Relaxed structures from a DFT study of interstitial Pd in InAl3P4 (P-43m)

They can include metastable forms and reference structures, such as a clean host or a free molecule. Learned potentials proposed many of the starting structures, and made any amorphous part.

A periodic cell (Al18In6P24Pd, charge +2), relaxed in r2SCAN:
49
Lattice="-5.5794 -5.5794 5.5794 -5.5794 5.5794 5.5794 -5.5794 0 -11.1589" pbc="T T T"
P -7.07 -1.487 -9.654
P -7.066 1.445 -7.043
Al -8.551 -2.608 -5.615
In -5.581 0.046 -5.595
Al -8.435 2.73 -5.592
P -9.734 -4.133 -4.129
P -7.05 -1.379 -4.13
P -9.776 1.452 -4.1
Al -11.209 -2.797 -2.787
Al -5.461 -2.658 -2.766
Al -8.388 0.05 -2.79
Al -2.755 0.026 -2.797
Al -5.56 2.733 -2.786
Al -11.201 2.771 -2.721
P -7.026 -4.123 -1.589
P -9.679 -1.492 -1.53
P -4.072 -1.389 -1.419
P -7.047 1.453 -1.447
P -9.757 4.083 -1.404
P -12.708 1.476 -1.294
Al -8.377 -2.798 -0.056
In -11.085 -0.18 -0.024
In -5.594 0.014 0.007
Al -8.365 2.783 -0.002
P -9.674 -4.128 1.431
P -12.635 -1.573 1.445
P -7.049 -1.477 1.405
Pd -12.684 1.516 1.434
P -4.145 1.467 1.443
P -7.047 4.144 1.427
P -9.723 1.455 1.454
Al -5.623 -2.797 2.769
Al -14.024 -0.181 2.79
Al -8.38 -0.045 2.769
Al -2.818 0.022 2.768
Al -5.607 2.78 2.764
P -9.69 -1.493 4.094
P -4.234 -1.37 4.066
P -7.094 1.465 4.086
P -4.173 4.078 4.138
P -7.02 -4.116 4.155
In -11.107 -0.053 5.542
Al -8.38 -2.792 5.593
In -5.667 0.033 5.585
Al -8.374 2.783 5.59
In -5.614 5.51 5.584
P -9.72 1.455 7.041
P -7.07 -1.437 7.062
Al -8.437 -0.039 8.429

A periodic cell (Al18In6P24Pd, charge +2, atomic moments summing to 1.4 μB), relaxed in r2SCAN:
49
Lattice="-5.5794 -5.5794 5.5794 -5.5794 5.5794 5.5794 -5.5794 0 -11.1589" pbc="T T T"
P -7.034 -1.439 -9.668
P -7.047 1.462 -7.012
Al -8.494 -2.685 -5.686
In -5.576 0.019 -5.573
Al -8.404 2.8 -5.584
P -9.703 -4.126 -4.115
P -7.05 -1.467 -4.115
P -12.618 -1.44 -4.113
P -9.722 1.461 -4.115
Al -11.188 -2.788 -2.785
Al -8.381 0.023 -2.788
Al -2.768 0.036 -2.779
Al -11.177 2.783 -2.779
Al -5.469 -2.691 -2.68
P -7.024 -4.124 -1.452
P -9.657 -1.507 -1.51
P -7.046 1.466 -1.454
P -4.071 -1.38 -1.39
P -12.659 1.461 -1.42
P -9.76 4.072 -1.394
In -11.064 -0.111 -0.099
Al -8.376 -2.789 0.016
In -5.593 0.032 0.025
Al -8.367 2.787 0.016
P -7.058 -1.438 1.444
P -9.712 -4.118 1.467
P -12.634 -1.431 1.472
Pd -12.646 1.489 1.469
P -9.737 1.463 1.477
P -4.134 1.482 1.459
P -7.054 4.138 1.46
Al -11.148 -2.778 2.817
Al -5.611 -2.777 2.773
Al -8.386 -0.016 2.813
Al -2.799 0.038 2.781
Al -5.601 2.791 2.788
Al -14.041 -0.1 2.894
P -7.017 -4.101 4.145
P -9.691 -1.468 4.135
P -4.197 -1.378 4.071
P -7.071 1.477 4.118
P -4.143 4.111 4.121
Al -8.365 -2.787 5.596
In -11.117 -0.04 5.598
In -5.624 0.036 5.585
Al -8.356 2.802 5.609
In -5.588 5.543 5.557
P -9.71 1.474 7.046
Al -8.408 -0.023 8.378

A periodic cell (Al18In6P24Pd, charge +4), relaxed in r2SCAN with forces of up to 0.11 eV/Å left:
49
Lattice="-5.5794 -5.5794 5.5794 -5.5794 5.5794 5.5794 -5.5794 0 -11.1589" pbc="T T T"
P -7.019 -1.432 -9.647
P -7.057 1.46 -6.991
Al -8.542 -2.668 -5.725
In -5.562 0.016 -5.569
Al -8.425 2.809 -5.587
P -9.671 -4.119 -4.1
P -7.065 -1.539 -4.106
P -12.61 -1.441 -4.109
P -9.725 1.459 -4.111
Al -11.194 -2.784 -2.764
Al -8.395 0.008 -2.787
Al -2.754 0.042 -2.779
Al -11.173 2.773 -2.769
Al -5.402 -2.67 -2.656
P -7.014 -4.107 -1.502
P -9.66 -1.506 -1.508
P -7.044 1.469 -1.476
P -4.042 -1.352 -1.369
P -12.699 1.47 -1.398
P -9.782 4.052 -1.37
In -11.05 -0.11 -0.121
Al -8.384 -2.781 0.007
In -5.585 0.039 0.022
Al -8.364 2.778 0.003
P -7.059 -1.435 1.421
P -7.066 4.143 1.443
P -9.707 -4.117 1.466
P -12.646 -1.379 1.485
Pd -12.655 1.479 1.488
P -9.748 1.466 1.49
P -4.122 1.49 1.457
Al -11.126 -2.768 2.824
Al -5.616 -2.766 2.76
Al -8.38 -0.045 2.817
Al -2.803 0.036 2.788
Al -5.604 2.787 2.767
Al -14.073 -0.138 2.928
P -6.998 -4.09 4.147
P -9.674 -1.479 4.137
P -4.228 -1.352 4.055
P -7.086 1.49 4.098
P -4.155 4.097 4.114
In -5.589 5.52 5.538
Al -8.351 -2.792 5.598
In -11.081 -0.067 5.603
In -5.64 0.049 5.582
Al -8.337 2.813 5.61
P -9.703 1.492 7.046
Al -8.428 -0.056 8.372

A periodic cell (Al18In6P24Pd), relaxed in r2SCAN with forces of up to 0.10 eV/Å left:
49
Lattice="-5.5794 -5.5794 5.5794 -5.5794 5.5794 5.5794 -5.5794 0 -11.1589" pbc="T T T"
P -7.039 -1.462 -9.694
P -7.049 1.457 -7.029
Al -8.369 -2.794 -5.581
In -11.156 -0.004 -5.575
In -5.58 -0.003 -5.595
Al -8.366 2.802 -5.581
P -9.749 -4.079 -4.087
P -7.026 -1.461 -4.134
P -9.691 1.458 -4.137
Al -11.206 -2.764 -2.765
Al -5.571 -2.782 -2.796
Al -8.358 -0.001 -2.807
Al -2.786 -0.007 -2.797
Al -11.112 2.812 -2.816
Al -5.53 2.754 -2.769
P -7.023 -4.118 -1.472
P -9.689 -1.462 -1.473
P -4.117 -1.456 -1.455
P -7.029 1.445 -1.459
P -12.572 1.498 -1.497
P -9.686 4.139 -1.468
Al -8.361 -2.796 -0.013
Pd -13.944 -0.013 0.009
In -11.102 0 0.001
In -5.577 -0.01 0.001
In -0.054 0.004 -0.016
Al -8.362 2.795 -0.02
P -9.686 -4.141 1.438
P -7.038 4.127 1.438
P -12.564 -1.502 1.502
P -7.043 -1.457 1.451
P -4.127 1.447 1.457
P -9.685 1.471 1.456
Al -5.586 -2.782 2.789
Al -13.937 0.011 2.775
Al -8.372 -0.005 2.789
Al -2.796 -0.004 2.797
Al -5.627 2.756 2.765
P -7.056 -4.106 4.113
P -9.696 -1.453 4.133
P -4.129 -1.462 4.125
P -7.05 1.439 4.136
P -4.167 4.081 4.072
Al -8.375 -2.784 5.594
In -11.156 0.01 5.575
Al -8.374 2.787 5.586
P -7.05 -1.441 7.041
P -9.713 1.464 7.043
Al -8.379 0.012 8.375

A periodic cell (Al18In6P24Pd, charge +3, atomic moments summing to 0.7 μB), relaxed in r2SCAN:
49
Lattice="-5.5794 -5.5794 5.5794 -5.5794 5.5794 5.5794 -5.5794 0 -11.1589" pbc="T T T"
P -7.049 -1.465 -9.658
P -7.064 1.442 -7.021
Al -8.552 -2.641 -5.679
In -5.576 0.02 -5.588
Al -8.436 2.761 -5.6
P -9.702 -4.13 -4.12
P -7.063 -1.459 -4.124
P -9.757 1.449 -4.114
Al -11.21 -2.8 -2.783
Al -8.401 0.024 -2.794
Al -2.762 0.028 -2.791
Al -11.189 2.769 -2.752
Al -5.564 2.766 -2.775
Al -5.44 -2.664 -2.71
P -7.02 -4.123 -1.551
P -9.672 -1.515 -1.531
P -7.056 1.453 -1.468
P -4.065 -1.374 -1.395
P -9.77 4.066 -1.397
P -12.705 1.471 -1.348
In -11.069 -0.166 -0.083
Al -8.385 -2.802 -0.03
In -5.602 0.022 0.01
Al -8.373 2.777 -0.008
P -9.7 -4.129 1.445
P -7.066 -1.462 1.41
Pd -12.658 1.495 1.438
P -4.144 1.47 1.444
P -7.065 4.137 1.429
P -12.648 -1.488 1.454
P -9.753 1.459 1.462
Al -5.628 -2.788 2.761
Al -8.394 -0.049 2.788
Al -2.815 0.025 2.77
Al -5.613 2.778 2.76
Al -14.048 -0.161 2.851
P -7.016 -4.108 4.148
P -9.69 -1.495 4.11
P -4.237 -1.365 4.052
P -7.099 1.472 4.085
P -4.172 4.081 4.121
Al -8.374 -2.799 5.594
In -11.097 -0.068 5.571
In -5.662 0.035 5.575
Al -8.363 2.792 5.595
In -5.604 5.511 5.557
P -9.717 1.468 7.041
P -7.056 -1.443 7.052
Al -8.439 -0.053 8.399

A periodic cell (Al18In6P24Pd, charge +1, atomic moments summing to 0.6 μB), relaxed in r2SCAN with forces of up to 0.18 eV/Å left:
49
Lattice="-5.5794 -5.5794 5.5794 -5.5794 5.5794 5.5794 -5.5794 0 -11.1589" pbc="T T T"
In -5.586 -0.011 -11.138
Al -8.377 -0.005 -8.351
P -9.707 -1.456 -7.017
P -7.058 1.445 -6.997
P -9.705 4.125 -7.018
Al -8.393 -2.778 -5.55
In -11.16 -0.008 -5.569
In -5.574 -0.004 -5.569
Al -8.393 2.785 -5.557
P -9.716 -4.121 -4.102
P -7.051 -1.438 -4.124
P -9.732 1.461 -4.106
Al -11.236 -2.827 -2.797
Al -13.959 -0.006 -2.777
Al -8.373 0.02 -2.81
Al -2.778 -0.007 -2.787
Al -11.172 2.801 -2.781
Al -5.665 -2.755 -2.746
P -9.692 -1.497 -1.499
P -4.111 -1.48 -1.471
P -7.008 1.463 -1.462
P -7.042 -4.143 -1.431
P -12.641 1.482 -1.446
P -9.715 4.122 -1.448
Al -8.371 -2.83 0.022
In -11.298 -0.063 -0.041
In -5.505 -0.003 0.01
Al -8.352 2.827 -0.006
Pd -8.56 -0.061 0.184
P -9.704 -4.134 1.471
P -12.642 -1.472 1.501
P -6.968 -1.497 1.491
P -1.469 -1.451 1.47
P -4.109 1.467 1.478
P -9.701 1.55 1.533
P -7.018 4.128 1.465
Al -11.128 -2.78 2.791
Al -5.537 -2.844 2.834
Al -13.972 0.006 2.817
Al -8.352 -0.025 2.843
Al -5.577 2.792 2.804
P -7.034 -4.138 4.142
P -9.694 -1.468 4.141
P -7.027 1.459 4.138
Al -8.358 -2.795 5.59
In -11.143 -0.009 5.587
Al -8.365 2.784 5.59
P -7.046 -1.444 7.046
P -9.69 1.443 7.038

A periodic cell (Al18In6P24Pd, charge +1, atomic moments summing to 0.6 μB), relaxed in r2SCAN with forces of up to 0.18 eV/Å left:
49
Lattice="-5.5794 -5.5794 5.5794 -5.5794 5.5794 5.5794 -5.5794 0 -11.1589" pbc="T T T"
P -7.043 1.442 -7.073
Al -8.372 -2.798 -5.608
In -5.586 -0.007 -5.627
Al -8.353 2.768 -5.591
In -11.161 5.561 -5.538
P -7.041 -1.452 -4.176
P -9.708 -4.114 -4.145
P -9.703 1.45 -4.147
Al -11.164 -2.795 -2.804
Al -13.904 -0.004 -2.78
Al -8.369 -0.011 -2.833
Al -2.849 0.009 -2.841
Al -11.168 2.773 -2.828
P -7.049 -4.094 -1.529
P -9.699 -1.456 -1.494
P -4.144 -1.45 -1.501
P -7.02 1.443 -1.518
P -12.598 1.458 -1.458
P -9.717 4.136 -1.523
Al -8.391 2.769 -0.13
Al -8.374 -2.785 -0.044
In -11.136 -0.006 -0.03
In -5.587 0.003 -0.039
P -9.71 -4.121 1.395
P -7.044 -1.452 1.403
P -12.604 -1.448 1.421
P -4.137 1.439 1.428
P -9.68 1.472 1.411
P -7.091 4.041 1.44
Al -11.159 -2.796 2.734
Al -13.952 0 2.733
Al -8.351 0.011 2.732
Al -11.155 2.806 2.716
Al -5.6 -2.733 2.761
Al -2.807 -0.01 2.765
Al -5.572 2.753 2.776
P -9.673 -1.471 4.063
P -4.131 -1.459 4.113
P -7.019 1.424 4.092
P -4.118 4.112 4.119
P -7.074 -4.106 4.17
In -11.2 -0.034 5.382
Al -8.35 2.801 5.459
Al -8.405 -2.762 5.609
In -5.577 -0.008 5.575
P -7.035 -1.455 7.023
P -9.61 1.509 7.031
P -7.081 4.087 7.01
Pd -11.354 0.219 8.067

A periodic cell (Al18In6P24Pd), relaxed in r2SCAN with forces of up to 0.11 eV/Å left:
49
Lattice="-5.5794 -5.5794 5.5794 -5.5794 5.5794 5.5794 -5.5794 0 -11.1589" pbc="T T T"
P -7.057 1.409 -7.049
Al -8.381 -2.829 -5.603
In -5.585 -0.051 -5.617
Al -8.378 2.749 -5.595
P -7.032 -1.501 -4.156
P -9.712 1.401 -4.154
P -9.76 -4.11 -4.114
Al -11.214 -2.811 -2.786
Al -2.79 -0.058 -2.825
Al -8.367 -0.048 -2.826
Al -5.527 2.688 -2.773
Al -11.14 2.754 -2.834
P -7.031 -4.173 -1.492
P -9.7 -1.508 -1.494
P -4.12 -1.508 -1.487
P -12.602 1.428 -1.508
P -7.037 1.389 -1.472
P -9.703 4.08 -1.492
Al -8.37 -2.846 -0.039
In -11.109 -0.062 -0.011
In -5.585 -0.073 -0.028
Al -8.377 2.742 -0.042
Pd -13.977 -0.153 0.119
P -9.692 -4.192 1.417
P -7.052 -1.508 1.427
P -9.696 1.418 1.437
P -4.137 1.391 1.423
P -7.047 4.071 1.412
P -12.542 -1.574 1.501
Al -5.626 2.705 2.735
Al -5.597 -2.835 2.763
Al -8.378 -0.054 2.765
Al -13.946 -0.047 2.762
Al -2.804 -0.047 2.771
Al -11.162 2.746 2.76
P -4.175 4.041 4.04
P -7.062 -4.161 4.091
P -9.695 -1.505 4.114
P -4.138 -1.508 4.093
P -7.052 1.393 4.104
In -11.167 -0.052 5.548
Al -8.377 -2.835 5.57
In -5.584 -0.056 5.555
Al -8.382 2.736 5.554
In -5.65 5.533 5.551
P -7.054 -1.487 7.014
P -9.728 1.416 7.005
P -7.057 4.068 7.018
Al -8.398 -0.038 8.334

A periodic cell (Al18In6P24Pd, charge +3, atomic moments summing to 0.7 μB), relaxed in r2SCAN with forces of up to 0.11 eV/Å left:
49
Lattice="-5.5794 -5.5794 5.5794 -5.5794 5.5794 5.5794 -5.5794 0 -11.1589" pbc="T T T"
P -7.047 1.443 -7.054
Al -8.389 -2.815 -5.564
In -5.575 -0.026 -5.622
Al -8.32 2.823 -5.599
In -11.005 0.099 -5.377
P -7.051 -1.438 -4.161
P -9.672 -4.141 -4.112
P -12.586 -1.474 -4.101
P -9.606 1.552 -4.05
Al -2.788 0.015 -2.871
Al -11.105 -2.84 -2.773
Al -5.576 -2.77 -2.844
Al -13.94 -0.005 -2.776
Al -8.314 0.005 -2.778
Al -11.157 2.838 -2.782
P -6.975 -4.139 -1.501
P -4.065 -1.481 -1.515
P -9.681 -1.443 -1.483
P -12.638 1.492 -1.491
P -6.969 1.472 -1.471
P -9.668 4.147 -1.484
Al -8.376 -2.849 -0.073
In -11.172 0.006 -0.068
In -5.518 -0.023 -0.078
Al -8.331 2.811 -0.05
In -16.688 0.019 0.024
P -9.745 1.518 1.338
P -9.684 -4.155 1.381
P -7.028 -1.474 1.372
P -12.552 -1.449 1.438
P -6.992 4.108 1.443
P -4.152 1.394 1.465
Al -5.456 -2.887 2.59
Al -8.458 0.075 2.579
Al -11.098 -2.841 2.706
Al -13.9 -0.017 2.765
Al -2.789 -0.005 2.768
Al -5.545 2.76 2.773
P -7.01 -4.044 4.091
P -9.598 -1.485 4.064
P -4.208 -1.48 4.087
Pd -6.956 -1.433 4.084
P -7.018 1.321 4.063
P -4.124 4.116 4.111
In -11.13 -0.033 5.536
Al -8.335 2.755 5.526
Al -8.412 -2.862 5.703
P -9.616 1.377 6.938
P -7.047 4.124 6.995

A periodic cell (Al18In6P24Pd, charge +2, atomic moments summing to 1.2 μB), relaxed in r2SCAN with forces of up to 0.20 eV/Å left:
49
Lattice="-5.5794 -5.5794 5.5794 -5.5794 5.5794 5.5794 -5.5794 0 -11.1589" pbc="T T T"
P -7.138 1.444 -7.046
Al -8.387 -2.826 -5.597
In -5.557 -0.207 -5.573
Al -8.444 2.8 -5.551
P -9.706 -4.172 -4.149
P -7.077 -1.503 -4.093
P -9.733 1.429 -4.12
Al -11.106 -2.799 -2.876
Al -2.739 -0.099 -2.754
Al -8.328 0.058 -2.827
Al -11.184 2.758 -2.798
Al -5.602 2.797 -2.724
P -7.022 -4.166 -1.463
P -9.672 -1.413 -1.475
P -12.631 1.44 -1.465
P -9.673 4.064 -1.486
P -4.127 -1.49 -1.446
P -7.031 1.431 -1.425
Pd -10.986 -3.068 -0.238
Al -8.285 -2.801 -0.038
In -5.569 -0.04 0.003
In -11.172 0.056 0.016
Al -8.36 2.758 0.021
P -7.016 4.087 1.45
P -9.693 -4.123 1.526
P -12.623 -1.468 1.469
P -7.038 -1.479 1.467
P -9.692 1.444 1.473
P -4.122 1.43 1.461
Al -2.842 -0.106 2.727
Al -5.579 -2.833 2.783
Al -13.958 -0.003 2.795
Al -8.37 -0.024 2.797
Al -5.582 2.748 2.801
Al -11.147 2.757 2.806
P -7.051 -4.145 4.111
P -9.691 -1.47 4.137
P -4.144 -1.492 4.132
P -7.034 1.418 4.126
P -4.138 4.109 4.111
Al -8.376 -2.826 5.578
In -11.149 -0.028 5.588
In -5.59 -0.036 5.578
Al -8.37 2.739 5.574
In -5.599 5.546 5.56
P -7.052 -1.488 7.043
P -9.705 1.428 7.032
P -7.034 4.089 7.015
Al -8.382 -0.022 8.37

A periodic cell (Al36In12P48Pd, charge +2, atomic moments summing to 1.3 μB), relaxed in r2SCAN:
97
Lattice="5.5794 11.1589 5.5794 5.5794 5.5794 -11.1589 -5.5794 11.1589 -5.5794" pbc="T T T"
P 1.457 18.186 -15.272
Al 2.692 16.633 -13.847
P 4.117 18.197 -12.62
P 1.39 15.226 -12.546
Al 2.765 19.55 -11.154
In 5.552 11.192 -11.147
Al 2.791 13.926 -11.132
In -0.024 16.754 -11.125
In 5.559 22.35 -11.131
P 4.129 9.686 -9.715
P 1.448 12.597 -9.693
P 7.041 12.603 -9.696
P -1.464 15.261 -9.695
P 4.125 15.281 -9.707
P 1.463 18.197 -9.699
P 7.035 18.192 -9.701
P 4.124 20.853 -9.706
Al 2.817 11.161 -8.392
Al 0.008 13.949 -8.363
Al 5.587 13.949 -8.367
Al 2.8 16.744 -8.373
Al 0.001 19.526 -8.36
Al 5.576 19.522 -8.368
Al 2.781 22.303 -8.366
Al 8.365 22.307 -8.368
Al 5.555 25.08 -8.37
Al 5.579 8.388 -8.348
Al 8.342 11.146 -8.342
P 4.126 7.021 -7.05
P 1.525 9.63 -7.101
P 1.466 15.275 -7.051
P 7.016 9.708 -7.018
P -1.473 12.613 -7.009
P 4.115 12.618 -7.038
P 7.034 15.276 -7.033
P 4.119 18.195 -7.038
P 1.452 20.853 -7.03
P 7.032 20.855 -7.036
P 4.11 23.758 -7.036
In 0.119 11.05 -5.691
Al -2.895 14.042 -5.682
Al 2.822 8.342 -5.569
In 5.573 11.182 -5.566
Al 8.365 13.941 -5.583
Al 2.788 13.959 -5.593
In 0.031 16.736 -5.614
In 5.574 16.732 -5.591
Al 2.784 19.519 -5.58
Al 8.361 19.517 -5.586
In 5.572 22.31 -5.586
P 1.454 7.043 -4.127
P -1.462 9.734 -4.116
P 4.129 9.701 -4.125
Pd -1.48 12.639 -4.116
P 1.44 12.618 -4.107
P 7.042 12.613 -4.115
P -1.458 15.272 -4.12
P 4.121 15.271 -4.126
P 9.711 15.277 -4.126
P 1.454 18.179 -4.119
P 7.041 18.175 -4.131
P 4.123 20.856 -4.123
Al 2.793 5.588 -2.811
Al 0.015 8.375 -2.777
Al 2.796 11.135 -2.773
Al 5.583 13.944 -2.792
Al 2.814 16.749 -2.796
Al 8.365 16.72 -2.795
Al -0.011 19.509 -2.801
Al 5.571 19.495 -2.823
Al 2.77 22.29 -2.793
Al 0.106 14.04 -2.691
P 1.385 4.176 -1.51
P -1.47 7.049 -1.47
P 4.117 7.021 -1.457
P 4.121 12.615 -1.463
P 7.032 15.275 -1.454
P -1.466 18.188 -1.466
P 4.127 18.206 -1.453
P 1.444 20.843 -1.465
P 1.469 9.686 -1.445
P 1.508 15.341 -1.388
Al 2.8 8.352 0.012
In 0.028 11.133 0.006
In 5.574 11.151 -0.002
Al 2.812 13.935 0.023
Al 8.362 13.936 -0.005
In 5.583 16.738 -0.007
Al 2.776 19.53 -0.013
P 4.126 15.293 1.45
P 4.127 9.691 1.452
P 7.039 12.608 1.461
P 1.469 18.207 1.468
Al 2.788 11.139 2.783
Al 5.552 13.933 2.761
P 4.114 12.612 4.114
In 5.565 11.134 5.544

A periodic cell (Al36In12P48Pd), relaxed in r2SCAN:
97
Lattice="5.5794 11.1589 5.5794 5.5794 5.5794 -11.1589 -5.5794 11.1589 -5.5794" pbc="T T T"
P 1.414 18.249 -15.235
Al -0.002 13.947 -13.946
P 1.45 15.282 -12.618
P 4.096 23.761 -12.621
Al 2.782 8.378 -11.162
In -0.007 11.172 -11.16
Al 2.802 13.956 -11.174
In 0.004 16.75 -11.17
Al 2.788 19.527 -11.163
P 4.113 9.716 -9.709
P 1.473 12.623 -9.721
P -1.437 15.278 -9.71
P 4.129 15.288 -9.71
P 1.46 18.198 -9.701
P 7.033 18.197 -9.703
P 4.124 20.865 -9.712
P 7.037 23.786 -9.699
Al 8.356 11.138 -8.371
Al 2.784 11.165 -8.373
Al 5.58 13.949 -8.374
Al 0.05 13.974 -8.397
Al 2.8 16.746 -8.371
Al 8.363 16.736 -8.373
Al 5.581 19.537 -8.372
Al 2.788 22.313 -8.371
Al 5.529 8.392 -8.342
P -1.421 12.671 -7.089
P 4.097 7.039 -7.029
P 1.46 9.698 -7.042
P 7.019 9.697 -7.031
P 4.117 12.621 -7.042
P 1.472 15.296 -7.033
P 7.03 15.284 -7.036
P 4.121 18.212 -7.04
P 1.45 20.865 -7.032
P 7.029 20.873 -7.035
P 4.109 23.781 -7.04
Al 2.787 2.792 -5.573
In -0.007 5.596 -5.58
Al -2.791 8.379 -5.578
Al 2.782 8.37 -5.568
Pd -2.787 11.152 -5.57
In 0.06 11.171 -5.579
In 5.579 11.171 -5.576
Al 8.363 13.948 -5.58
Al -2.791 13.953 -5.58
Al 2.797 13.955 -5.578
In -0.002 16.738 -5.585
In 5.578 16.75 -5.584
In 11.094 16.749 -5.581
Al 2.785 19.533 -5.575
P 1.476 7.017 -4.115
P -1.402 9.661 -4.077
P 4.127 9.706 -4.127
P 1.472 12.632 -4.107
P 7.035 12.622 -4.115
P -1.451 15.28 -4.127
P 4.128 15.291 -4.124
P 9.693 15.275 -4.116
P 1.451 18.195 -4.122
P 7.041 18.197 -4.125
P 4.133 20.862 -4.127
Al -0.003 2.801 -2.799
Al -2.792 5.584 -2.792
Al 2.805 5.558 -2.79
Al 0.05 8.341 -2.765
Al 5.58 8.369 -2.79
Al -2.795 11.154 -2.795
Al 2.796 11.156 -2.787
Al 0.002 13.958 -2.784
Al 5.579 13.956 -2.786
Al 2.79 16.743 -2.788
Al 8.36 16.734 -2.787
Al -0.047 19.5 -2.815
Al 5.581 19.527 -2.795
Al 2.793 22.312 -2.792
P 1.453 4.122 -1.458
P -1.449 7.038 -1.466
P 4.117 7.038 -1.462
P -1.466 12.623 -1.475
P 4.119 12.623 -1.459
P 1.457 15.291 -1.452
P 4.118 18.211 -1.463
P 1.404 20.824 -1.504
P 1.465 9.71 -1.445
P 7.028 15.286 -1.446
In 0.001 5.578 -0.001
Al 2.789 8.368 0.001
In -0.006 11.172 -0.011
In 5.583 11.171 0.004
Al 2.787 13.951 0.001
In 0.002 16.753 0.001
P 4.117 9.71 1.443
P 4.12 15.293 1.449
P 1.46 7.032 1.458
P 7.039 12.62 1.469
P 4.107 12.635 4.103

A periodic cell (Al36In12P48Pd, charge +1, atomic moments summing to 0.6 μB), relaxed in r2SCAN with forces of up to 0.16 eV/Å left:
97
Lattice="5.5794 11.1589 5.5794 5.5794 5.5794 -11.1589 -5.5794 11.1589 -5.5794" pbc="T T T"
P 1.444 18.181 -15.284
Al 0.006 13.946 -13.949
P 4.114 12.627 -12.616
P 1.455 15.284 -12.614
P 4.09 23.75 -12.606
Al 2.803 8.384 -11.153
In 0.011 11.178 -11.155
In 5.569 11.17 -11.165
Al 2.787 13.96 -11.155
In 0.004 16.742 -11.162
Al 2.799 19.524 -11.162
P 4.129 9.715 -9.699
P 1.457 12.638 -9.681
P 7.032 12.613 -9.705
P -1.474 15.294 -9.717
P 4.142 15.29 -9.715
P 1.46 18.198 -9.707
P 4.135 20.859 -9.708
Al 2.803 5.568 -8.364
Al 0.009 8.373 -8.365
Al 5.568 8.361 -8.368
Al 8.342 11.146 -8.367
Al 2.784 11.16 -8.362
Al -0.085 13.926 -8.388
Al 5.58 13.954 -8.372
Al 2.8 16.741 -8.401
Al 8.364 16.752 -8.372
Al 0.016 19.535 -8.378
Al 5.608 19.557 -8.376
Al 2.808 22.305 -8.365
P 1.458 15.233 -7.099
P 4.117 7.033 -7.034
P 1.459 9.704 -7.029
P 7.029 9.686 -7.036
P -1.489 12.595 -7.033
P 4.136 12.613 -7.041
P 7.054 15.269 -7.047
P 4.15 18.205 -7.047
P 1.462 20.861 -7.033
P 7.051 20.877 -7.025
P 4.129 23.775 -7.037
In 0.01 5.583 -5.582
Al 2.791 8.366 -5.577
In -0.006 11.157 -5.584
In 5.585 11.155 -5.582
Al -2.821 13.932 -5.585
Al 2.791 13.909 -5.57
Al 8.364 13.942 -5.565
In 11.147 16.735 -5.59
In -0.125 16.768 -5.557
In 5.661 16.752 -5.58
Al 2.799 19.56 -5.568
Al 2.791 25.096 -5.58
Pd 2.597 16.641 -5.422
P 1.45 7.044 -4.12
P -1.467 9.701 -4.14
P 4.131 9.7 -4.127
P 1.457 12.602 -4.122
P 7.047 12.596 -4.116
P 4.202 15.243 -4.111
P -1.476 15.252 -4.112
P 9.708 15.274 -4.129
P 7.066 18.211 -4.105
P 1.455 18.282 -4.056
P 4.149 20.872 -4.123
Al -2.781 5.582 -2.792
Al 2.765 5.574 -2.799
Al -0.013 8.375 -2.797
Al 2.799 11.149 -2.792
Al -2.792 11.15 -2.795
Al 0.011 13.937 -2.789
Al 2.789 16.74 -2.757
Al -0.107 19.547 -2.766
Al 2.771 22.293 -2.798
Al 5.626 13.91 -2.746
P 1.445 4.125 -1.454
P 4.102 7.061 -1.485
P 1.445 9.709 -1.466
P -1.459 12.616 -1.468
P 4.122 12.609 -1.451
P 1.459 15.276 -1.458
P 4.136 18.196 -1.459
P 1.433 20.833 -1.475
P 7.049 15.28 -1.445
Al 2.762 8.38 -0.004
In 0.009 11.18 -0.008
In 5.586 11.159 0.001
Al 2.805 13.956 0.003
In 0.008 16.741 -0.003
Al 2.78 19.517 -0.009
P 4.099 9.719 1.436
P 1.462 12.629 1.456
P 7.037 12.61 1.46
P 4.135 15.29 1.454
P 1.46 18.192 1.456
Al 5.579 13.948 2.786
P 4.12 12.621 4.119

A periodic cell (Al18In6P24Pd, charge +2, atomic moments summing to 1.2 μB), relaxed in r2SCAN with forces of up to 0.28 eV/Å left:
49
Lattice="-5.5794 -5.5794 5.5794 -5.5794 5.5794 5.5794 -5.5794 0 -11.1589" pbc="T T T"
P -7.001 1.411 -6.892
Al -8.362 -2.807 -5.569
In -5.462 -0.137 -5.497
Al -8.38 2.799 -5.504
P -9.695 -4.157 -4.139
P -7.054 -1.474 -4.11
P -9.72 1.439 -4.094
Al -11.065 -2.808 -2.799
Al -8.372 -0.011 -2.787
Al -2.8 -0.005 -2.799
Al -11.182 2.765 -2.776
Al -5.597 2.781 -2.793
P -4.103 -1.495 -1.487
P -7.045 1.453 -1.464
P -9.684 4.083 -1.484
P -7.044 -4.134 -1.447
P -9.698 -1.458 -1.443
P -12.619 1.451 -1.433
In -5.67 -0.145 -0.126
Al -8.371 -2.81 0.002
In -11.166 -0.016 -0.001
Al -8.379 2.762 0.004
P -9.719 1.438 1.444
P -4.29 1.404 1.421
P -7.071 4.131 1.435
P -9.71 -4.117 1.464
P -7.062 -1.47 1.476
P -12.612 -1.443 1.472
Pd -2.54 2.49 2.514
Al -5.596 -2.808 2.774
Al -2.776 -0.11 2.762
Al -13.944 -0.003 2.801
Al -8.399 -0.006 2.78
Al -11.169 2.751 2.784
Al -5.683 2.797 2.793
P -7.032 -4.152 4.111
P -9.729 -1.458 4.114
P -4.122 -1.499 4.113
P -7.083 1.432 4.134
P -4.13 4.093 4.114
Al -8.369 -2.802 5.483
In -5.478 0.069 5.468
In -11.176 -0.012 5.577
Al -8.393 2.765 5.592
In -5.589 5.569 5.582
P -7.002 -1.337 7.004
P -9.735 1.451 7.029
P -7.021 4.088 7.011
Al -8.393 0.053 8.381
